Calculated properties

formula; space group; system; method; remark; result
monoclinic MgZn3O4; Cm; under 7.5 GPa; DFT (PBEsol); -; "maximum distance from Zn to its first-shell neighbors 1.962 Å; relative volume change -4.745 %"
monoclinic Ca2ZnGe3H2; Pm; (100) biaxial strain, ε = -0.8%; DFT (PBE); -; "maximum distance from Zn to its first-shell neighbors 1.745 Å; strain component in the direction normal to (100) 0.555 %"
monoclinic Mg3Cd3Zn2S8; C2/m; under 3 GPa; DFT (PBE); -; "maximum distance from Zn to its first-shell neighbors 2.585 Å; relative volume change -3.593 %"
SnZnO2; Pm; at 16 GPa; r²SCAN+D3(BJ); -; "maximum distance from Zn to its first-shell neighbors 2.049 Å; relative volume change -15.86 %"
monoclinic zinc germanium nitride; P21/c; (001) biaxial strain, ε = -1.5%; DFT (PBEsol); -; "maximum distance from Zn to its first-shell neighbors 2.051 Å; strain component in the direction normal to (001) 1.110 %"
orthorhombic MgHgZnTe3; Imm2; uniaxial strain ε = +1% along [010]; DFT (PBEsol); -; "maximum distance from Zn to its first-shell neighbors 2.667 Å; mean transverse strain ε_trans -0.333 %"
monoclinic zinc metavanadate; C2; (001) biaxial strain, ε = +1.6%; DFT (PBE); doubtful: this method may have relaxed the cell to another structure than the given one; "maximum distance from Zn to its first-shell neighbors 1.962 Å; strain component in the direction normal to (001) -1.217 %"
Zn3SSeTe; Cm; -1.6% uniaxial strain along [010]; DFT (PBE); -; "maximum distance from Zn to its first-shell neighbors 2.652 Å; mean transverse strain ε_trans 0.444 %"
orthorhombic Cd2ZnTe3; Imm2; uniaxial strain ε = +0.75% along [001]; DFT (PBEsol); -; "maximum distance from Zn to its first-shell neighbors 2.660 Å; mean transverse strain ε_trans -0.293 %"
monoclinic NiZnGa4; C2/m; (001) biaxial strain, ε = -0.75%; DFT (PBEsol); -; "maximum distance from Zn to its first-shell neighbors 2.671 Å; strain component in the direction normal to (001) 0.740 %"
orthorhombic HgZn3Se2Te2; Pmm2; -; DFT (PBEsol); -; maximum distance from Zn to its first-shell neighbors 2.611 Å
monoclinic Cu3Zn2Al5; Cm; uniaxial strain ε = -1.2% along [001]; DFT (PBEsol); -; "maximum distance from Zn to its first-shell neighbors 2.761 Å; mean transverse strain ε_trans 0.447 %"
ZnAl; Cm; -1% biaxial strain in the (001) plane; DFT (PBE); -; "maximum distance from Zn to its first-shell neighbors 2.857 Å; strain component in the direction normal to (001) 1.039 %"
monoclinic MnZnTe2; Cm; (010) biaxial strain, ε = +1.5%; DFT (PBE); -; "maximum distance from Zn to its first-shell neighbors 2.705 Å; strain component in the direction normal to (010) -1.212 %"
monoclinic Zn2SiGeN4; Pc; (001) biaxial strain, ε = +1%; DFT (PBEsol); -; "maximum distance from Zn to its first-shell neighbors 2.055 Å; strain component in the direction normal to (001) -0.679 %"
Mg3Zn3SSe5; Cm; +2.25% biaxial strain in the (001) plane; DFT (r2SCAN); -; "maximum distance from Zn to its first-shell neighbors 2.545 Å; strain component in the direction normal to (001) -1.530 %"